First-principles data

compound, space group, method, result
MgTaRu2, Fm-3m, r2SCAN meta-GGA, imaginary part of the interband dielectric function at 3 eV 24; imaginary part of the interband dielectric function at 5 eV 11
hexagonal Nb₄NiInC₂, P-6m2, r2SCAN meta-GGA, imaginary part of the interband dielectric function at 3 eV 21; imaginary part of the interband dielectric function at 5 eV 13
orthorhombic Zr₃Ir₂PdZnAl₂, Amm2, r2SCAN meta-GGA, imaginary part of the interband dielectric function at 3 eV 14; imaginary part of the interband dielectric function at 5 eV 11
tetragonal Mn₃Ni₄Ga, I4/mmm, r2SCAN meta-GGA, imaginary part of the interband dielectric function at 0.5 eV 34; imaginary part of the interband dielectric function at 0.75 eV 17; imaginary part of the interband dielectric function at 1 eV 13; imaginary part of the interband dielectric function at 1.25 eV 11; imaginary part of the interband dielectric function at 1.5 eV 13; imaginary part of the interband dielectric function at 2 eV 14
orthorhombic MoCr₂C, Cmcm, r2SCAN meta-GGA, imaginary part of the interband dielectric function at 0.5 eV 115; imaginary part of the interband dielectric function at 0.75 eV 86; imaginary part of the interband dielectric function at 1 eV 66; imaginary part of the interband dielectric function at 1.25 eV 44; imaginary part of the interband dielectric function at 1.5 eV 37; imaginary part of the interband dielectric function at 2 eV 34
tetragonal SrPd₂As₂, P4/nmm, r2SCAN meta-GGA, imaginary part of the interband dielectric function at 0.5 eV 76; imaginary part of the interband dielectric function at 0.75 eV 47; imaginary part of the interband dielectric function at 1 eV 32; imaginary part of the interband dielectric function at 1.25 eV 30; imaginary part of the interband dielectric function at 1.5 eV 17; imaginary part of the interband dielectric function at 2 eV 8.0
tetragonal Mg₃Rh₄Ge, I4/mmm, r2SCAN meta-GGA, imaginary part of the interband dielectric function at 3 eV 10; imaginary part of the interband dielectric function at 5 eV 7.3
monoclinic K₂CoBr₂Cl₄, C2/m, r2SCAN+U+rVV10, imaginary part of the interband dielectric function at 0.5 eV 2.4; imaginary part of the interband dielectric function at 0.75 eV 8.2; imaginary part of the interband dielectric function at 1 eV 11; imaginary part of the interband dielectric function at 1.25 eV 6.3; imaginary part of the interband dielectric function at 1.5 eV 2.1; imaginary part of the interband dielectric function at 2 eV 0.90
monoclinic Cu₃AuZn₂, C2/c, r2SCAN meta-GGA, imaginary part of the interband dielectric function at 0.5 eV 83; imaginary part of the interband dielectric function at 0.75 eV 35; imaginary part of the interband dielectric function at 1 eV 20; imaginary part of the interband dielectric function at 1.25 eV 12; imaginary part of the interband dielectric function at 1.5 eV 7.5; imaginary part of the interband dielectric function at 2 eV 5.9
rhombohedral Sn₂AsTe, R-3m, r2SCAN+rVV10, imaginary part of the interband dielectric function at 3 eV 14; imaginary part of the interband dielectric function at 5 eV 2.9
rhombohedral Ca₂Pt₃Sn, R-3m, r2SCAN meta-GGA, imaginary part of the interband dielectric function at 0.5 eV 80; imaginary part of the interband dielectric function at 0.75 eV 56; imaginary part of the interband dielectric function at 1 eV 34; imaginary part of the interband dielectric function at 1.25 eV 22; imaginary part of the interband dielectric function at 1.5 eV 21; imaginary part of the interband dielectric function at 2 eV 14
rhombohedral NaSn₂As₂, R-3m, r2SCAN+rVV10, imaginary part of the interband dielectric function at 3 eV 15; imaginary part of the interband dielectric function at 5 eV 8.9
cubic CuTi₂Se₄, Fd-3m, r2SCAN meta-GGA, imaginary part of the interband dielectric function at 0.5 eV 17; imaginary part of the interband dielectric function at 0.75 eV 9.3; imaginary part of the interband dielectric function at 1 eV 11; imaginary part of the interband dielectric function at 1.25 eV 8.4; imaginary part of the interband dielectric function at 1.5 eV 9.0; imaginary part of the interband dielectric function at 2 eV 11
hexagonal ScNbSnC, P-6m2, r2SCAN meta-GGA, imaginary part of the interband dielectric function at 3 eV 14; imaginary part of the interband dielectric function at 5 eV 11
orthorhombic Ca₂Cu₃, Cmce, r2SCAN meta-GGA, imaginary part of the interband dielectric function at 0.5 eV 79; imaginary part of the interband dielectric function at 0.75 eV 48; imaginary part of the interband dielectric function at 1 eV 29; imaginary part of the interband dielectric function at 1.25 eV 22; imaginary part of the interband dielectric function at 1.5 eV 15; imaginary part of the interband dielectric function at 2 eV 7.9
rhombohedral Sr₂Au₃, R-3m, r2SCAN meta-GGA, imaginary part of the interband dielectric function at 0.5 eV 40; imaginary part of the interband dielectric function at 0.75 eV 31; imaginary part of the interband dielectric function at 1 eV 28; imaginary part of the interband dielectric function at 1.25 eV 18; imaginary part of the interband dielectric function at 1.5 eV 17; imaginary part of the interband dielectric function at 2 eV 6.1
tetragonal TaNiIrZn, I-4m2, r2SCAN meta-GGA, imaginary part of the interband dielectric function at 0.5 eV 50; imaginary part of the interband dielectric function at 0.75 eV 43; imaginary part of the interband dielectric function at 1 eV 32; imaginary part of the interband dielectric function at 1.25 eV 31; imaginary part of the interband dielectric function at 1.5 eV 30; imaginary part of the interband dielectric function at 2 eV 29
orthorhombic CuSn, Cmcm, r2SCAN meta-GGA, imaginary part of the interband dielectric function at 0.5 eV 54; imaginary part of the interband dielectric function at 0.75 eV 47; imaginary part of the interband dielectric function at 1 eV 48; imaginary part of the interband dielectric function at 1.25 eV 31; imaginary part of the interband dielectric function at 1.5 eV 28; imaginary part of the interband dielectric function at 2 eV 21
tetragonal Pd₁₂InSb₃, P4/mmm, r2SCAN meta-GGA, imaginary part of the interband dielectric function at 3 eV 11; imaginary part of the interband dielectric function at 5 eV 6.6
hexagonal SmPdIn, P-62m, r2SCAN meta-GGA, imaginary part of the interband dielectric function at 0.5 eV 42; imaginary part of the interband dielectric function at 0.75 eV 29; imaginary part of the interband dielectric function at 1 eV 27; imaginary part of the interband dielectric function at 1.25 eV 26; imaginary part of the interband dielectric function at 1.5 eV 18; imaginary part of the interband dielectric function at 2 eV 17
TaNbSe4, C2/m, r2SCAN+rVV10, imaginary part of the interband dielectric function at 3 eV 3.9; imaginary part of the interband dielectric function at 5 eV 11
tetragonal Mg₅Cu₄Ag, P4/mmm, r2SCAN meta-GGA, imaginary part of the interband dielectric function at 3 eV 4.1; imaginary part of the interband dielectric function at 5 eV 3.0
orthorhombic MoCrNiRu, Pmmm, r2SCAN meta-GGA, imaginary part of the interband dielectric function at 3 eV 28; imaginary part of the interband dielectric function at 5 eV 9.7
tetragonal Mn₂FeIr, I-4m2, r2SCAN meta-GGA, imaginary part of the interband dielectric function at 0.5 eV 2.9; imaginary part of the interband dielectric function at 0.75 eV 27; imaginary part of the interband dielectric function at 1 eV 34; imaginary part of the interband dielectric function at 1.25 eV 41; imaginary part of the interband dielectric function at 1.5 eV 43; imaginary part of the interband dielectric function at 2 eV 26
Hf5TaSi4, P4/m, r2SCAN meta-GGA, imaginary part of the interband dielectric function at 3 eV 14; imaginary part of the interband dielectric function at 5 eV 12
orthorhombic TiNiRhPt, Pmmm, r2SCAN meta-GGA, imaginary part of the interband dielectric function at 3 eV 28; imaginary part of the interband dielectric function at 5 eV 6.3
tetragonal Ca₂Cu₄ZnGa₃, P-4m2, r2SCAN meta-GGA, imaginary part of the interband dielectric function at 3 eV 5.0; imaginary part of the interband dielectric function at 5 eV 6.0
hexagonal Sc₃Ru₂PdIn₃, P-62m, r2SCAN meta-GGA, imaginary part of the interband dielectric function at 0.5 eV 91; imaginary part of the interband dielectric function at 0.75 eV 63; imaginary part of the interband dielectric function at 1 eV 36; imaginary part of the interband dielectric function at 1.25 eV 23; imaginary part of the interband dielectric function at 1.5 eV 15; imaginary part of the interband dielectric function at 2 eV 17
tetragonal TiFeAs, P4/nmm, r2SCAN meta-GGA, imaginary part of the interband dielectric function at 3 eV 11; imaginary part of the interband dielectric function at 5 eV 8.0
PtZn8, I4/mmm, r2SCAN meta-GGA, imaginary part of the interband dielectric function at 3 eV 9.1; imaginary part of the interband dielectric function at 5 eV 5.5
tetragonal Ni₅SnSi, P4/mmm, r2SCAN meta-GGA, imaginary part of the interband dielectric function at 3 eV 9.2; imaginary part of the interband dielectric function at 5 eV 6.7
ScPtGa2, Cmcm, r2SCAN meta-GGA, imaginary part of the interband dielectric function at 0.5 eV 40; imaginary part of the interband dielectric function at 0.75 eV 26; imaginary part of the interband dielectric function at 1 eV 25; imaginary part of the interband dielectric function at 1.25 eV 22; imaginary part of the interband dielectric function at 1.5 eV 26; imaginary part of the interband dielectric function at 2 eV 22